Calculated properties

hafnium platinum selenide (HfPtSe$_4$) (P2/m); PBE+D3(BJ); shortest Pt–X distance (X in the first shell): 2.545 Å; longest Pt bond length in the first coordination shell: 2.581 Å
Pd$_2$Pt$_2$GeSi$_3$ (Pm); PBEsol; shortest Pt–X distance (X in the first shell): 2.423 Å; longest Pt bond length in the first coordination shell: 2.979 Å